Computed values

Ba2LaVO6 in Fm-3m, no. 225 was studied in r2SCAN + SOC, where its valence split off energy equals 0.018 eV, its valence spin splitting equals 0.00 meV, its valence spin splitting coefficient α equals 0.00 eV Å, its conduction spin splitting equals 0.00 meV and its conduction spin splitting coefficient α equals 0.00 eV Å. CsFe(CN)3 in Fm-3m, no. 225 was studied in r2SCAN + SOC, where its valence split off energy equals 0.076 eV, its valence spin splitting equals 0.00 meV, its valence spin splitting coefficient α equals 0.00 eV Å, its conduction spin splitting equals 0.00 meV and its conduction spin splitting coefficient α equals 0.00 eV Å. Within r2SCAN + SOC, La3ZnAlSe7 in P6_3, no. 173 is found to have a valence split off energy of 0.42 eV, a valence spin splitting of 12 meV, a valence spin splitting coefficient α of 0.23 eV Å and a conduction spin splitting of 2 meV. Within r2SCAN + SOC, Pb2Y2O7 in Fd-3m is found to have a valence split off energy of 0.059 eV, a valence spin splitting of 0.00 meV, a valence spin splitting coefficient α of 0.00 eV Å, a conduction spin splitting of 0.00 meV and a conduction spin splitting coefficient α of 0.00 eV Å. Within r2SCAN + SOC, ZnGaAlSe4 in I-4, no. 82 is found to have a valence split off energy of 0.38 eV, a valence spin splitting of 0.00 meV, a conduction spin splitting of 0.00 meV and a conduction spin splitting coefficient α of 0.06 eV Å. Within r2SCAN + SOC, CsAg2Br2Cl in Cmcm, no. 63 is found to have a valence split off energy of 0.16 eV, a valence spin splitting of 0.00 meV, a valence spin splitting coefficient α of 0.00 eV Å, a conduction spin splitting of 0.00 meV and a conduction spin splitting coefficient α of 0.00 eV Å. Within r2SCAN + SOC, AlPTe4 in P-42c, no. 112 is found to have a valence split off energy of 0.26 eV, a valence spin splitting of 28 meV, a valence spin splitting coefficient α of 0.37 eV Å, a conduction spin splitting of 0.00 meV and a conduction spin splitting coefficient α of 0.13 eV Å. RbLu2CuSe3S in Cmcm, no. 63 was studied in r2SCAN + SOC, where its valence split off energy equals 0.10 eV, its valence spin splitting equals 0.00 meV, its valence spin splitting coefficient α equals 0.00 eV Å, its conduction spin splitting equals 0.00 meV and its conduction spin splitting coefficient α equals 0.00 eV Å. Within r2SCAN + SOC, Cu2C3N3H3I2 in Cmc2_1, no. 36 is found to have a valence split off energy of 0.21 eV, a valence spin splitting of 0.00 meV and a conduction spin splitting of 0.00 meV. Within r2SCAN + SOC, Li3CuI4 in I-42m, no. 121 is found to have a valence split off energy of 0.23 eV, a valence spin splitting of 0.00 meV and a conduction spin splitting of 0.00 meV. Fr3LaF6 in C2/m, no. 12 was studied in r2SCAN + SOC, where its valence split off energy equals 0.51 eV, its valence spin splitting equals 0.00 meV, its valence spin splitting coefficient α equals 0.00 eV Å, its conduction spin splitting equals 0.00 meV and its conduction spin splitting coefficient α equals 0.00 eV Å. Within r2SCAN + SOC, cubic perovskite CsCaCl3 is found to have a valence split off energy of 0.063 eV, a valence spin splitting of 0.00 meV, a valence spin splitting coefficient α of 0.00 eV Å, a conduction spin splitting of 0.00 meV and a conduction spin splitting coefficient α of 0.00 eV Å. Within r2SCAN + SOC, MgInGaSe4 in I-4, no. 82 is found to have a valence split off energy of 0.37 eV, a valence spin splitting of 0.00 meV and a conduction spin splitting of 0.00 meV. Within r2SCAN + SOC, MgCdSn2P4 in I-4, no. 82 is found to have a valence split off energy of 0.079 eV, a valence spin splitting of 0.00 meV and a conduction spin splitting of 0.00 meV. Within r2SCAN + SOC, K2YIO6 in Fm-3m is found to have a valence split off energy of 0.019 eV, a valence spin splitting of 0.00 meV, a valence spin splitting coefficient α of 0.00 eV Å, a conduction spin splitting of 0.00 meV and a conduction spin splitting coefficient α of 0.00 eV Å. Mg6Sb2PN in Fm-3m was studied in r2SCAN + SOC, where its valence split off energy equals 0.44 eV, its valence spin splitting equals 0.00 meV, its valence spin splitting coefficient α equals 0.00 eV Å, its conduction spin splitting equals 0.00 meV and its conduction spin splitting coefficient α equals 0.00 eV Å. TiMnIrSi in F-43m, no. 216 was studied in r2SCAN + SOC, where its valence split off energy equals 0.032 eV, its valence spin splitting equals 18 meV and its conduction spin splitting equals 0.00 meV. Within r2SCAN + SOC, RaSr2S3 in P-3m1, no. 164 is found to have a valence split off energy of 0.15 eV, a valence spin splitting of 0.00 meV, a valence spin splitting coefficient α of 0.00 eV Å, a conduction spin splitting of 0.00 meV and a conduction spin splitting coefficient α of 0.00 eV Å. K3SeF in Pm-3m, no. 221 was studied in r2SCAN + SOC, where its valence split off energy equals 0.32 eV, its valence spin splitting equals 0.00 meV, its valence spin splitting coefficient α equals 0.00 eV Å, its conduction spin splitting equals 0.00 meV and its conduction spin splitting coefficient α equals 0.00 eV Å. CuHg2AlSe4 in I-4, no. 82 was studied in r2SCAN + SOC, where its valence split off energy equals 0.13 eV, its valence spin splitting equals 0.00 meV, its valence spin splitting coefficient α equals 0.06 eV Å, its conduction spin splitting equals 0.00 meV and its conduction spin splitting coefficient α equals 0.06 eV Å. Ca5Se4S in Immm, no. 71 was studied in r2SCAN + SOC, where its valence split off energy equals 0.36 eV, its valence spin splitting equals 0.00 meV, its valence spin splitting coefficient α equals 0.00 eV Å, its conduction spin splitting equals 0.00 meV and its conduction spin splitting coefficient α equals 0.00 eV Å. TiRhBi in F-43m, no. 216 was studied in r2SCAN + SOC, where its valence split off energy equals 0.22 eV, its valence spin splitting equals 0.00 meV and its conduction spin splitting equals 0.00 meV. Within r2SCAN + SOC, Cs2RbAlCl6 in Fm-3m is found to have a valence split off energy of 0.065 eV, a valence spin splitting of 0.00 meV, a valence spin splitting coefficient α of 0.00 eV Å, a conduction spin splitting of 0.00 meV and a conduction spin splitting coefficient α of 0.00 eV Å. Mg3P2 in Ia-3, no. 206 was studied in r2SCAN + SOC, where its valence split off energy equals 0.051 eV, its valence spin splitting equals 0.00 meV, its valence spin splitting coefficient α equals 0.00 eV Å, its conduction spin splitting equals 0.00 meV and its conduction spin splitting coefficient α equals 0.00 eV Å. BeCdSi2As4 in I-4, no. 82 was studied in r2SCAN + SOC, where its valence split off energy equals 0.29 eV, its valence spin splitting equals 0.00 meV and its conduction spin splitting equals 0.00 meV. LiSr2MnH6 in Fm-3m was studied in r2SCAN + SOC, where its valence split off energy equals 0.018 eV, its valence spin splitting equals 0.00 meV, its valence spin splitting coefficient α equals 0.00 eV Å, its conduction spin splitting equals 0.00 meV and its conduction spin splitting coefficient α equals 0.00 eV Å. BeZnSi2As4 in I-4 was studied in r2SCAN + SOC, where its valence split off energy equals 0.29 eV, its valence spin splitting equals 0.00 meV and its conduction spin splitting equals 12 meV. Within r2SCAN + SOC, B1 CsBr is found to have a valence split off energy of 0.51 eV, a valence spin splitting of 0.00 meV, a valence spin splitting coefficient α of 0.00 eV Å, a conduction spin splitting of 0.00 meV and a conduction spin splitting coefficient α of 0.00 eV Å. Within r2SCAN + SOC, MgHgSe2 in I-42d, no. 122 is found to have a valence split off energy of 0.29 eV, a valence spin splitting of 0.00 meV, a valence spin splitting coefficient α of 0.13 eV Å, a conduction spin splitting of 0.00 meV and a conduction spin splitting coefficient α of 0.07 eV Å. Within r2SCAN + SOC, Sc2Pd2BiSb in Pm is found to have a valence split off energy of 0.34 eV, a valence spin splitting of 0.00 meV, a conduction spin splitting of 19 meV and a conduction spin splitting coefficient α of 0.21 eV Å. Within r2SCAN + SOC, CuGaSnSe4 in I-4, no. 82 is found to have a valence split off energy of 0.20 eV, a valence spin splitting of 0.00 meV, a conduction spin splitting of 0.00 meV and a conduction spin splitting coefficient α of 0.19 eV Å. Cs3CaMg2Cl9 in P-3m1, no. 164 was studied in r2SCAN + SOC, where its valence split off energy equals 0.065 eV, its valence spin splitting equals 0.00 meV, its valence spin splitting coefficient α equals 0.00 eV Å, its conduction spin splitting equals 0.00 meV and its conduction spin splitting coefficient α equals 0.00 eV Å.